Computed values

Q: What does SOGGA give for tetragonal Ga2Al4P3Bi3 (#115)?
A: The energy of formation is -0.04 eV/atom.